Simulation summary

Within PBEsol, a Mn dopant on an In site (MnIn) in bixbyite In₂O₃ (space group Ia3̄, No. 206) (indium site with C2 site symmetry, charge +1, 3 unpaired electrons) is found to have a Mn–O distance to the 2 nearest O neighbors of 1.93 Å, a stretching force constant between manganese and each of its 2 nearest oxygen atoms of 4.0 eV/Å², a distance from Mn to each of its 3rd to 4th closest O neighbors of 1.97 Å, a spring constant for stretching between manganese and the 3rd to 4th closest oxygen atoms of 2.0 eV/Å², a Mn–O distance (5th to 6th nearest O atoms) of 2.00 Å and a Mn–O stretching force constant for the 5th to 6th nearest O atoms of 2.4 eV/Å².